DFT results

According to harmonic transition-state theory on rev-vdW-DF2, CH₂CHCH₂* + O* → CH₂CHCH* + OH* on Ir(100) (remark: this method missed its lab check on barriers) has a log10 of the forward reaction rate per site in s⁻¹ at unit coverages and 200 °C of 4.8, a log10 of the forward reaction rate per site in s⁻¹ at unit coverages and 300 °C of 6.1, a log10 of the forward reaction rate per site in s⁻¹ at unit coverages and 400 °C of 7.1 and a base-10 logarithm of the per-site reverse rate constant in s⁻¹ at 300 °C and unit coverages of 2.6.
According to harmonic transition-state theory on r²SCAN+rVV10//rev-vdW-DF2, the reaction dmap* + HI* → Hdmap* + I* on Cu(111) (Hdmap: 1-dimethylamino-2-propanol, dmap: 1-dimethylamino-2-propoxide) (remark: the same calculation in rev-vdW-DF2 missed its lab check on barriers; a lower path, on which other bonds change too, may exist) has a log10 of the forward reaction rate per site in s⁻¹ at unit coverages and 200 °C of 7.4, a log10 of the forward reaction rate per site in s⁻¹ at unit coverages and 300 °C of 8.3, a log10 of the forward reaction rate per site in s⁻¹ at unit coverages and 400 °C of 8.8 and a base-10 logarithm of the per-site reverse rate constant in s⁻¹ at 300 °C and unit coverages of -2.0.
According to harmonic transition-state theory on optB88-vdW//rev-vdW-DF2, AlCl₃* dissociation to AlCl₂* and Cl* on the Al/Co-terminated CoAl(110) surface at a preadsorbed CO coverage of 6.6 nm⁻² (surface cell area 0.91 nm²) (remark: the same calculation in rev-vdW-DF2 missed its lab check on clean surfaces' barriers; the layer rearranges into a higher form than its reference, and a lower one may exist; the saddle has no imaginary mode on a rigid slab; may be too fast, as any rise to the separated fragments isn't counted) has a log10(kf/s⁻¹) at 200 °C of 0.3, a log10(kf/s⁻¹) at 300 °C of 2.5 and a log10(kf/s⁻¹) at 400 °C of 4.0.
According to harmonic transition-state theory on r²SCAN+rVV10//rev-vdW-DF2, the surface step Si₂Cl₆* → SiCl₂SiCl₃* + Cl* on the Ni termination of δ-Ni₂Si(100) (cell axes b < a < c) covered beforehand with 3.8 CO per nm² (surface cell area 1.05 nm²) (remark: the same calculation in rev-vdW-DF2 missed its lab check on clean surfaces' barriers; the layer rearranges into a higher form than its reference, and a lower one may exist; DFT didn't follow the whole path; may be too fast, as any rise to the separated fragments isn't counted) has a log10(kf/s⁻¹) at 200 °C of 6.8, a log10(kf/s⁻¹) at 300 °C of 7.6 and a log10(kf/s⁻¹) at 400 °C of 8.2.
According to harmonic transition-state theory on r²SCAN+rVV10//rev-vdW-DF2, the reaction Mo((CH3)3CN)2(NH3)* → Mo((CH3)3CNH)((CH3)3CN)(NH2)* on Mo/N-terminated β-Mo2N(001) (remark: the same calculation in rev-vdW-DF2 missed its lab check on barriers; the program warned about an electronic state) has a log10(kf/s⁻¹) at 200 °C of 3.4, a log10(kf/s⁻¹) at 300 °C of 4.9, a log10(kf/s⁻¹) at 400 °C of 6.0 and a log10(k_rev/s⁻¹) at 300 °C of 1.5.
At the harmonic transition-state theory on optB88-vdW//rev-vdW-DF2 level, the reaction Cu(dmap)2* → Cu(CH3N(CH3)CH2CH(CH2)O)(dmap)* + H* on Al-terminated θ-CuAl2(001) precovered with 1.6 dmap per nm² (1.83 nm² cell, dmap: 1-dimethylamino-2-propoxide) (remark: the same calculation in rev-vdW-DF2 missed its lab check on clean surfaces' barriers; the layer rearranges into a higher form than its reference, and a lower one may exist; the surface itself rearranges; may be too fast, as any rise to the separated fragments isn't counted) shows a log10(kf/s⁻¹) at 200 °C of -7.1, a log10(kf/s⁻¹) at 300 °C of -3.6 and a log10(kf/s⁻¹) at 400 °C of -1.1.
At the harmonic transition-state theory on rev-vdW-DF2 level, the reaction Hf(cyclo[CCHCHCHCH])Cl* → Hf(cyclo[CCHCHCHCH])* + Cl* on Hf/N-terminated HfN(100) (remark: this method missed its lab check on barriers) shows a log10(kf/s⁻¹) at 200 °C of -0.1, a log10(kf/s⁻¹) at 300 °C of 2.2, a log10(kf/s⁻¹) at 400 °C of 3.8 and a base-10 logarithm of the per-site reverse rate constant in s⁻¹ at 300 °C and unit coverages of 9.9.
According to harmonic transition-state theory on RPBE//rev-vdW-DF2, N₂H₄* → 2 NH₂* on CO-precovered Ru(0001) (9.8 CO/nm²) (surface cell area 1.02 nm²) has a log10(kf/s⁻¹) at 200 °C of 5.5, a log10(kf/s⁻¹) at 300 °C of 6.9, a log10(kf/s⁻¹) at 400 °C of 8.0 and a base-10 logarithm of the per-site reverse rate constant in s⁻¹ at 300 °C and unit coverages of -3.5.
At the harmonic transition-state theory on RPBE//rev-vdW-DF2 level, the reaction WOCl4* + Si* → WOCl3* + SiCl* on Si-terminated tetragonal WSi2(112) precovered with 12.1 O per nm² (surface cell area 1.24 nm²) (remark: the surface itself rearranges; it may split as it lands; the layer rearranges into a higher form than its reference, and a lower one may exist; the barrier may be far too high, as the path may not begin at the reactant's lowest pose; may include a further rebuilding of the surface; a lower path may have been missed) shows a log10 of the forward reaction rate per site in s⁻¹ at unit coverages and 200 °C of -46.3, a log10 of the forward reaction rate per site in s⁻¹ at unit coverages and 300 °C of -36.0 and a log10 of the forward reaction rate per site in s⁻¹ at unit coverages and 400 °C of -28.8.
At the harmonic transition-state theory on RPBE//rev-vdW-DF2 level, the elementary step SiH(CH₃)₃* → SiH(CH₃)₂* + CH₃* on Mo(110) at an F precoverage of 10.7 nm⁻² (surface cell area 1.12 nm²) (remark: the layer rearranges into a higher form than its reference, and a lower one may exist; the layer has a lower arrangement that the search missed; only an estimate, as no saddle converged; may be too fast, as any rise to the separated fragments isn't counted) shows a log10(kf/s⁻¹) at 200 °C of -9.5, a log10(kf/s⁻¹) at 300 °C of -5.8 and a log10(kf/s⁻¹) at 400 °C of -3.1.
According to harmonic transition-state theory on r²SCAN+rVV10//rev-vdW-DF2, Ni(tmeda)Cl₂* + Al(C₂H₅)₃* → Ni(tmeda)Cl* + Al(C₂H₅)₃Cl* on Al-terminated NiAl(100) (tmeda: tetramethylethylenediamine) (remark: the same calculation in rev-vdW-DF2 missed its lab check on barriers; the barrier may be far too high, as the path may not begin at the reactant's lowest pose) has a log10 of the forward reaction rate per site in s⁻¹ at unit coverages and 200 °C of 3.3, a log10 of the forward reaction rate per site in s⁻¹ at unit coverages and 300 °C of 5.0, a log10 of the forward reaction rate per site in s⁻¹ at unit coverages and 400 °C of 6.2 and a base-10 logarithm of the per-site reverse rate constant in s⁻¹ at 300 °C and unit coverages of 4.0.
At the harmonic transition-state theory on rev-vdW-DF2 level, TaBr₅(a) → TaBr₄(a) + Br(a) on Si-terminated TaSi₂(10-12) predosed to a coverage of 7.9 Cl atoms/nm² (surface cell area 1.53 nm²) (remark: this method missed its lab check on clean surfaces' barriers; the surface itself rearranges; the layer rearranges into a lower form than its reference; counts from the reactant's rearranged layer; the top may be too high, as its layer is in a higher form than the reactant's; may include a further rebuilding of the surface; may be too fast, as any rise to the separated fragments isn't counted) shows a log10(kf/s⁻¹) at 200 °C of 0.5, a log10(kf/s⁻¹) at 300 °C of 2.6 and a log10(kf/s⁻¹) at 400 °C of 4.2.